orthorhombic WHf₃Se₈ (Pmm2), Bi_Se defect (site 4 of 4), substituted fraction x = 1/16 | rev-vdW-DF2 | density of states within about 0.4 eV of the Fermi level 0.506 states/eV per atom
rhombohedral HfTi₃N₄ (R3̄m), neutral V_Ti defect (site 2 of 2), supercell size: 32 atoms | DFT (LDA) | density of states within about 0.4 eV of the Fermi level 0.382 states/eV per atom